## Ba3 Cl9 Sr2 (P21/m), non-spin-polarized
r²SCAN+rVV10 results
formation energy: -2.84 eV/atom